Computed values

Q: What does RPBE//r²SCAN+rVV10 give for Rh(111) slab, initially bare, with Cl surface coverage of 1.3 atoms per square nanometre (surface area of 0.75 nm² per cell) (remark: its electronic state is in doubt; r2SCAN+rVV10 missed its lab check on level shifts; r2SCAN+rVV10's magnetism here may be an artefact)?
A: The WF is 4.94 eV and the work function change relative to the unmodified surface is -0.05 eV.

Task: estimate the PBEsol on rescaled r²SCAN geometries result for a free-standing 2.92 nm thick (111) film of TaN [Fm-3m] (23 atomic layers, both faces Ta-terminated) (remark: this method missed its lab check on elements' work functions).
Answer: work function Φ 5.03 eV

Q: What does RPBE on rescaled r²SCAN geometries give for a free-standing 1.28 nm thick (001) film of RhSi [Pnma] (16-atomic-layer slab, Si-terminated on both sides, unrelaxed spacing of 0.93 Å to the subsurface Rh layer) (remark: this method missed its lab check on elements' work functions)?
A: The work function Φ is 4.62 eV.

Task: estimate the RPBE on rescaled PBEsol geometries result for a free-standing 1.19 nm thick (0001) film of Co [P6<sub>3</sub>/mmc] (6 atomic layers thick, top surface covered by an ordered hydrogen overlayer at 9.6 atoms nm⁻²) (remark: this method missed its lab check on elements' work functions).
Answer: (Φ<sub>top</sub> + Φ<sub>bottom</sub>)/2 4.77 eV

Task: estimate the RPBE//r²SCAN+rVV10 result for Ag(100) slab, initially bare, with O surface coverage of 24.1 atoms per square nanometre (surface area of 1.33 nm² per cell) (remark: a rebuilt layer, which a real surface needn't reach; r2SCAN+rVV10 missed its lab check on level shifts; the slab may be too thin).
Answer: WF 5.17 eV and work function change relative to the unmodified surface 1.12 eV

Task: estimate the DFT (r2SCAN) result for a free-standing 1.14 nm thick (110) film of Cu [Fm-3m] (9 atomic layers thick, top surface covered by an ordered fluorine overlayer at 5.5 atoms nm⁻²) (remark: this method missed its lab check on elements' work functions).
Answer: (Φ<sub>top</sub> + Φ<sub>bottom</sub>)/2 5.38 eV

Task: estimate the rev-vdW-DF2 result for CH adsorbed on Ir(100) (in-plane cell area 1.19 nm²).
Answer: eΦ at an adsorbate coverage of 10.1 per nm² 4.08 eV, q<sub>Bader</sub> per adsorbate (average, 10.1 nm⁻²) -0.37 e, eΦ at an adsorbate coverage of 11.8 per nm² 3.78 eV, q<sub>Bader</sub> per adsorbate (average, 11.8 nm⁻²) -0.35 e, eΦ at an adsorbate coverage of 13.4 per nm² 3.46 eV and q<sub>Bader</sub> per adsorbate (average, 13.4 nm⁻²) -0.32 e

Task: estimate the RPBE on rescaled r²SCAN geometries result for a free-standing 2.98 nm thick (100) film of ZrN [Fm-3m] (13 atomic layers) (remark: this method missed its lab check on elements' work functions).
Answer: work function Φ 2.13 eV

Task: estimate the PBEsol on rescaled r²SCAN geometries result for a free-standing 0.68 nm thick (111) film of ScAl [Pm-3m] (7 atomic layers, both faces Al-terminated) (remark: this method missed its lab check on elements' work functions).
Answer: work function Φ 4.71 eV

Task: estimate the PBEsol on rescaled r²SCAN geometries result for a free-standing 0.71 nm thick (111) film of Au [Fm-3m] (3 atomic layers thick, top surface covered by an ordered fluorine overlayer at 6.8 atoms nm⁻²) (remark: this method missed its lab check on elements' work functions).
Answer: (Φ<sub>top</sub> + Φ<sub>bottom</sub>)/2 6.22 eV

Q: What does RPBE on rescaled r²SCAN geometries give for a free-standing 1.13 nm thick (110) film of CoSi<sub>2</sub> [Fm-3m] (6 atomic layers thick, top surface covered by an ordered nitrogen overlayer at 5 atoms nm⁻²) (remark: this method missed its lab check on elements' work functions)?
A: The (Φ<sub>top</sub> + Φ<sub>bottom</sub>)/2 is 5.06 eV.

Q: What does PBEsol on rescaled r²SCAN geometries give for a free-standing 1.26 nm diameter [111] nanowire of TiN [Fm-3m] (96 atoms per repeat, as Ti48N48) (remark: this method missed its lab check on elements' work functions)?
A: The work function Φ is 3.20 eV.

Q: What does RPBE//r²SCAN+rVV10 give for Ru(10-10) slab, initially bare, with Br surface coverage of 1.1 atoms per square nanometre (surface area of 0.92 nm² per cell) (remark: r2SCAN+rVV10 missed its lab check on level shifts; r2SCAN+rVV10's magnetism here may be an artefact)?
A: The WF is 4.70 eV and the work function change relative to the unmodified surface is 0.13 eV.

Q: What does PBEsol on rescaled r²SCAN geometries give for a free-standing 0.49 nm thick (100) film of PtAl<sub>2</sub> [Fm-3m] (3 atomic layers, symmetric Al termination) (remark: this method missed its lab check on elements' work functions)?
A: The work function Φ is 4.34 eV.

Q: What does rev-vdW-DF2 give for an adlayer of atomic O on Al/Cu-terminated η2-CuAl(001) (axes b < c < a) (1.23 nm² cell) (remark: the surface itself rearranges)?
A: The eΦ at an adsorbate coverage of 8.1 per nm² is 4.85 eV and the q<sub>Bader</sub> per adsorbate (average, 8.1 nm⁻²) is -1.64 e.

Q: What does DFT (r2SCAN) give for a free-standing 1.75 nm thick (001) film of TiSi [Pnma] (28-atomic-layer slab, Si/Ti termination on both sides, each cut 1.13 Å above the adjacent Si/Ti layer) (remark: this method missed its lab check on elements' work functions)?
A: The work function Φ is 3.90 eV.